DFT results

Compound	Symmetry	Method	Result	lab value
BeF₆	#139	DFT-r2SCAN	magnetic moment per atom 0.0 Bohr magnetons per atom	-
Ta₄K₄Si₃O₁₈	#215	DFT-r2SCAN	ε∞ 3.56; lowest optical phonon frequency at Γ 60 cm⁻¹; highest zone-centre phonon wavenumber with the longitudinal-optical (LO) correction 1138 cm⁻¹; mean polar phonon frequency 220 cm⁻¹	-
ScAuBeSe₃	#164	DFT-r2SCAN	volume 23 Å^3/atom	-
Na4Li3Mo3O12Cl	P-43n	DFT-r2SCAN	magnetic moment per atom 0.0 Bohr magnetons per atom	-
VO(PO4)	P4/n	DFT-r2SCAN	formation energy -2.4 eV/atom	VO(PO4) (phase not stated): formation enthalpy -1658.5 kJ/mol (298 K)
TiZn₂O₄	#9	at 0 K, r²SCAN	maximum rij^S 39.02 pm/V; clamped n³r along the optimal direction 460.1 pm/V; highest ratio of constant-strain n³r to relative permittivity along the field 5.11 pm/V	-
NbFe₂LiO₆	#146	r²SCAN+U	calculated minimum vertical gap between the valence and conduction bands 2.58 eV	-
Sr₂LiNH₂	#62	r²SCAN+rVV10	volume 16 Å^3/atom	-
Be₂IrNi	#225	DFT-PBEsol	phonon contribution to the resistivity at room temperature along the best-conducting axis 3.31 uOhm cm; electrical resistivity anisotropy ratio (max/min) 1.00; electron-phonon resistivity at 77 K in the Ziman approximation 0.41 uOhm cm; temperature coefficient of the phonon-limited resistivity at room temperature 0.42 % per K; τ_Drude(300 K) 30.1 fs; ħω_p (PBEsol) 7.01 eV	-
AuAgS	#11	DFT-HSE06	calculated minimum vertical gap between the valence and conduction bands 0.85 eV; calculated band gap with SOC 0.74 eV	-
Ca2NbO3N	P212121	DFT-HSE06	calculated VBM–CBM gap 2.5 eV	-
Mg₃SbBr₃	#221	perturbation theory for the dielectric response (r²SCAN)	optical dielectric constant entering the Fröhlich polaron model 5.17	-